First-principles data

crystal; space group; method; maximum static nonlinear optical coefficient d over all directions for parallel polarisations [pm/V]; static Kurtz–Perry coefficient d_KP [pm/V]
RbAu(IO3)4; C2; r2SCAN, static, by perturbation theory; 11.90; 8.09
alpha-potassium tetrabromozincate; -; the static χ⁽²⁾, static, by perturbation theory; 0.00; 0.00